First-principles data

HSE06 gives a (010) slab of PtGeSb in P2₁/c (9.7 Å thick) a work function φ of 4.85 eV.

HISS gives a (110) slab of RaSrCdSb₂ in Cmc2₁ (9.4 Å thick) (remark: doubtful: it includes the strain energy of another functional's geometry) a surface energy per unit area of 0.69 J m-2.

r²SCAN+rVV10 predicts that a neutral V_{Ca} center in CaNi₅ in P6/mmm (Ni-rich limit, 36-atom supercell) (remark: doubtful: it includes the strain energy of another functional's geometry) has a formation energy of 3.13 eV.

PBEsol predicts that VMoSi in P6̄2m has a formation energy from the elements of -0.46 eV per atom.

LAK gives a (001) slab of monoclinic MgWO₄ (7.4 Å thick) (remark: doubtful: it includes the strain energy of another functional's geometry) a surface energy per unit area of 1.38 J m-2.

WC gives SrPtIn4 in Cmcm an electronic density of states near the Fermi level (within about 0.4 eV) of 0.380 states/eV per atom.

PBEsol predicts that a (010) film of CrPt5 (about 12 Å thick) has a net magnetization of 0.42 μB per atom.

HSE06 gives Al substituting for Mn in HMnOCl in Cmc21 (1 in 8) a calculated largest energy gap near the Fermi level of 3.067 eV, a calculated gap between the highest occupied and lowest unoccupied levels of 0.669 eV, a total spin moment ms of the cell of 4 μ_B and a maximum atom-resolved spin moment of 4.446 μ_B.

LDA gives an In_{Ge} center (site 4 of 9) in Ge₉Si in Cm (substituted fraction x = 1/45) a calculated gap between the highest occupied and lowest unoccupied levels of 0.000 eV.

SCAN+rVV10 gives a (100) slab of Zn₂TaN₃ in Cmc2₁ (4.9 Å thick) a valence band maximum below the vacuum level of 5.57 eV.

MACE-MPA-0 (machine-learned potential) gives a C_{Zn} center in 2H-ZnSe (substituted fraction x = 1/18) an energy of substitution of 5.98 eV.

optPBE-vdW predicts that Mg2Cd3Se2Te3 in I-4m2 has an effective mass of electrons of 0.12 mₑ.

rev-vdW-DF2 predicts that a (010) slab of LuBiO₄ in P2/c (10.8 Å thick) (remark: doubtful: the cells may differ in a second way, such as a distortion that only some of them made, so their differences needn't come from the stated change) has an electron affinity χ of 6.26 eV.

HSE06 gives the (001) surface of HfNb2Sb in Cmcm (5.3 Å film) (remark: doubtful: it includes the strain energy of another functional's geometry) a surface energy per unit area of 1.98 J m-2.

r²SCAN predicts that a neutral Sr vacancy in SrMg2Rh2 in P4/mbm (30-atom cell) has a mean outward NN displacement Δr around the defect of -0.118 Å and a maximum atomic displacement in the host lattice of 0.757 Å.

TPSS predicts that the (110) surface of Sr2RuH6 in Fm-3m (10.6 Å film) has a valence band maximum below the vacuum level of 3.85 eV.

PBEsol gives a neutral V_{Sr} center in SrCoGe₂ in R3̄m (simulation box of 32 atoms) (remark: doubtful) a total spin moment ms of the cell of 4.299 μ_B.

PBE0-1/3+SOC gives BeCd₄SSe₄ in R3m a calculated largest energy gap near the Fermi level of 2.827 eV and a calculated gap between the highest occupied and lowest unoccupied levels of 2.827 eV.

HSE06+D3(BJ) gives In₃Ga₅Se₄S₄ in P1 a calculated largest energy gap near the Fermi level of 1.778 eV and a calculated gap between the highest occupied and lowest unoccupied levels of 1.778 eV.

TM gives a B_{N} center in Ba₂IrAgN in P4/mmm (substituted fraction x = 1/6) an electronic density of states near the Fermi level (within about 0.4 eV) of 0.399 states/eV per atom.

HISS predicts that a (101̄1) slab of Nb₆Cu₇ in R3̄m (12.6 Å thick) has an electronic density of states near the Fermi level (within about 0.2 eV) of 0.660 states/eV per atom.

r²SCAN gives Rh₂NiAl₃ in P2/m (remark: doubtful: the cells may differ in a second way, such as a distortion that only some of them made, so their differences needn't come from the stated change) a lattice parameter along the a axis of 4.209 Å and a c of 6.501 Å.

r²SCAN predicts that vanadium at the tantalum position in Cs₂TaClBr₅ in I4mm (substituted fraction x = 1/4) has a total spin moment ms of the cell of 4 μ_B.

PBEsol gives Zr₄Rh₄In₃Ga in Imm2 a formation energy from the elements of -0.55 eV per atom.

r²SCAN+SOC predicts that Ti2MoGe2 in P4/mbm (remark: doubtful: it includes the strain energy of another functional's geometry) has a formation energy from the elements of -0.60 eV per atom.

r²SCAN gives a neutral At_{P} center in Sr₂PAt in R3̄m (simulation box of 28 atoms) a mean outward NN displacement Δr around the defect of 0.349 Å and a maximum atomic displacement in the host lattice of 0.353 Å.

SevenNet-0 (machine-learned potential) gives Ba8LaYO10 in P4 a Voigt–Reuss–Hill shear modulus of 27.40 GPa, an E_VRH of 71.25 GPa, a frequency of the highest optical mode at Γ in the computed cell of 407.2 cm-1, a Ba₄LaO₅–Ba₄YO₅ mixing energy (I4 endmembers as reference) of -0.056 meV atom⁻¹, a Poisson's ratio νH in the Hill approximation of 0.300 and a longitudinal wave speed cL in a polycrystal of 4.046 km/s.

HSE06 gives a (100) slab of K₂CdGeSe₄ in I4̄ (11.3 Å thick) an electron affinity χ of 3.43 eV.

r²SCAN gives a neutral V_{Hf} center in Hf₄TiCN₄ in I4/m (simulation box of 30 atoms) an electronic density of states near the Fermi level (within about 0.4 eV) of 0.241 states/eV per atom.

HSE06 predicts that a neutral V_{Zn} center in FeIr₄ZnGa₂ in P4/mmm (simulation box of 32 atoms) has a total spin moment ms of the cell of 17.87 μ_B and a maximum atom-resolved spin moment of 3.671 μ_B.

HSE06 gives a (100) slab of GdPt₂Ge₂ in P4/nmm (8.5 Å thick) a calculated E_gap of 0.00 eV.

AM05 gives a neutral Mn_{Zr} center (13-fold site) in Zr₃Mn₂Au in P4/mmm (relative to the pure elements, supercell of 24 atoms) (remark: doubtful: it includes the strain energy of another functional's geometry) a formation energy of 3.41 eV.